Calculated properties

Compound	Symmetry	Method	Result
C2H8I3NSn	Pna21	r²SCAN+rVV10	energy above the convex hull 51 meV per atom; cohesive energy of the solid 3.45 eV per atom; D_calc 3.57 g/cm^3; heat of formation with spin-orbit effects included -0.334 eV per atom
Li2(BF4)F	I41/amd	DFT-r2SCAN	bulk/shear modulus ratio 1.77; vl 6.07 km/s; speed of sound (transverse waves) 3.45 km/s; mean acoustic wave velocity 3.83 km/s; Debye temperature TD 531 K; κL,min 1.6 W/m-K
MgInCrO4	P4122	DFT-HSE06	theoretical bandgap energy 3.41 eV
ScNiIrGa	I-4m2	DFT-r2SCAN	formation energy from the elements -0.70 eV per atom
Cs3Tm(PO4)2	P-3m1	DFT-r2SCAN	2p-projected electron count per O site in the occupied bands 5.1; normalized first moment of the occupied O 2p projected density of states about the VBM -2.28 eV
CdH2SCl2	Cmc21	r²SCAN+rVV10	4d-projected electron count per Cd site in the occupied bands 10; normalized first moment of the occupied Cd 4d projected density of states about the VBM -6.72 eV; 1s-projected electron count per H site in the occupied bands 0.6; normalized first moment of the occupied H 1s projected density of states about the VBM -4.87 eV; 3p-projected electron count per S site in the occupied bands 4.4; normalized first moment of the occupied S 3p projected density of states about the VBM -2.97 eV
Ag4SnSb	P4mm	DFT-r2SCAN	mean Ag Bader volume 18.8 Å3; mean Sn Bader volume 23.7 Å3; mean Sb Bader volume 25.9 Å3
BaSm2O4	Pnma	DFT-r2SCAN	energy separation between the two highest valence bands 0.00 eV
Y8Pd2Cu	C2/m	DFT-r2SCAN	electronic density of states at the Fermi level N(EF) 0.98 per eV per atom
PbAuO2	P-1	DFT-r2SCAN	EFG Vzz (Pb) -43.4 ×10²¹ V/m²; asymmetry parameter of the electric field gradient at Pb 0.20
Rb3AlAs2	Ibam	r²SCAN+rVV10 shifted to the HSE06 gap	theoretical absorption edge offset above Eg 0.50 eV; optical absorption edge at 10 μm⁻¹ (direct transitions only) 2.19 eV; direct absorption coefficient at 589 nm 9.2 per μm; ideal solar cell efficiency η (thickness L = 0.5 μm, direct absorption) 18.9 %
Na2TlGaBr4	P2/m	r²SCAN+rVV10	theoretical smallest direct band-gap energy Eg,dir 3.18 eV; theoretical band gap including spin-orbit coupling 2.80 eV
V3Cr2Fe	P4/mmm	r²SCAN+SOC	magnetic polarization J (spin only) 0.17 T
CrB-type VB	-	DFT-r2SCAN	EFG Vzz (V) -1.21 ×10²¹ V/m²; asymmetry parameter of the electric field gradient at V 0.93; modulus of the vanadium nuclear quadrupole coupling e²Qq/h 1.53 MHz; highest ν_NQR(V) 0.297 MHz; EFG Vzz (B) 0.11 ×10²¹ V/m²; asymmetry parameter of the electric field gradient at B 0.04
MgZrAs	P4/nmm	DFT-r2SCAN	interband part of Im ε(ω) at a photon energy of 0.5 eV 8.4; interband part of Im ε(ω) at a photon energy of 0.75 eV 8.2; interband part of Im ε(ω) at a photon energy of 1 eV 8.7; interband part of Im ε(ω) at a photon energy of 1.25 eV 10; interband part of Im ε(ω) at a photon energy of 1.5 eV 15; interband part of Im ε(ω) at a photon energy of 2 eV 12
Pt5Cu2Ge	Pbam	DFT-r2SCAN	EFG Vzz (Cu) 1.42 ×10²¹ V/m²; asymmetry parameter of the electric field gradient at Cu 0.27; modulus of the copper nuclear quadrupole coupling e²Qq/h 7.54 MHz; highest ν_NQR(Cu) 3.81 MHz; EFG Vzz (Ge) 6.84 ×10²¹ V/m²; asymmetry parameter of the electric field gradient at Ge 0.36
K4YNp3S8	R-3m	r²SCAN+rVV10 shifted to the HSE06 gap	refractive index in the long-wavelength limit 2.38; electronic part of the relative permittivity (εel) 5.66; 589 nm refractive index 2.62; double refraction at long wavelengths 0.397; birefringence at a wavelength of 589 nm 0.563; optical absorption edge at 1 μm⁻¹ (direct transitions only) 1.50 eV
CsLuP2O7	P21/c	DFT-r2SCAN	mean Cs Bader volume 36.6 Å3; mean Lu Bader volume 11.9 Å3; mean P Bader volume 2.8 Å3; mean O Bader volume 17.1 Å3
U2V2O11	P21/c	r²SCAN shifted to the HSE06 gap	refractive index in the long-wavelength limit 1.94; electronic part of the relative permittivity (εel) 3.75; 589 nm refractive index 1.99; double refraction at long wavelengths 0.126; birefringence at a wavelength of 589 nm 0.121; Abbe number (νd) 26
C8H6Cl4CuN4	P21/c	r²SCAN+rVV10	modulus of rigidity (G) 8.9 GPa; Young's modulus (Y) 22.9 GPa; Poisson ratio 0.28; D_calc 2.14 g/cm^3; K 16.1 GPa; elastic anisotropy index Aᵁ 2.5
CaSn3Te4	Cmmm	r²SCAN+rVV10	average Bader charge of Ca 1.45 e; average Bader charge of Sn 0.73 e; average Bader charge of Te -0.91 e
SrNi10P6	Pnma	DFT-r2SCAN	mean Sr Bader volume 18.1 Å3; mean Ni Bader volume 10.9 Å3; mean P Bader volume 15.6 Å3
C16H16CdN6O8	P-1	r²SCAN+rVV10	average electron effective mass 8.70 m_e
LaYC	Pmmn	r²SCAN+rVV10	electronic density of states at the Fermi level N(EF) 0.73 per eV per atom
Ba2GeO2S2	P21/m	DFT-r2SCAN	theoretical smallest direct band-gap energy Eg,dir 3.32 eV
RbLiTiSe3	C2/c	r²SCAN+rVV10	energy above the convex hull 17 meV per atom; cohesive energy of the solid 3.99 eV per atom; D_calc 4.04 g/cm^3
Rb2HgBe2Br6	P-1	r²SCAN+rVV10	hole mass mh at 8 degrees from [110] 2.6 m_e; hole mass mh at 13 degrees from [1−10] 3.9 m_e; effective mass of holes at 10° to the ab-plane normal 11 m_e
AgInSn3	C2/m	DFT-r2SCAN	perceptual lightness L* 91; CIELAB a* 0.00; b* -1; CIELAB chroma C* 1
Pd6PtCu5	P2/m	DFT-r2SCAN	bare intraband plasma frequency ħω_p 4.50 eV; lowest principal unscreened plasma frequency 3.62 eV; plasmonic figure of merit −ε′/ε″ at 633 nm 0.70; solar absorptance αs (opaque) 30 %; T_vis of a 10 nm film 26 %; hyperbolic bandwidth 0.00 eV
HfTi2Nb2	P21/m	DFT-r2SCAN	hyperbolic bandwidth 0.00 eV; mean ε2 over 800–2500 nm (interband only, no Drude term) 71
NbCoNiAl	F-43m	DFT-r2SCAN	logarithmic volume derivative of the magnetic moment 0.99; K 189 GPa
ZrIrAl	Pnma	DFT-r2SCAN	stiffness matrix element C44 79.5 GPa; stiffness matrix element C55 9.7 GPa; stiffness matrix element C66 56.4 GPa